First-principles data

CuRh2W (space group Pmmm) by SOGGA11 -> ΔEf -0.16 eV atom⁻¹